DFT results

| Crystal | System | Method | Remark | Mean internal H-O bond length of the group before the kick [Å] | O-H distance at its nearest contact with the surface (before the kick) [Å] | Initial net Bader charge of the group [e] | net Bader charge of the kicked hydrogen atom prior to recoil [e] |
|---|---|---|---|---|---|---|---|
| rearranged form of amorphous SiO2 with OH, then modified (added HF: 4.1 per nm²) | recoil ejection of H2O from the surface, kick along the outward normal to the group H2O as a whole, which has no covalent bonds to the surface and whose H is outermost, 1.45 nm² cell at 0 K | DFT (r2SCAN) | a learned potential made the glass | 0.97 | 1.71 | 0.02 | 0.66 |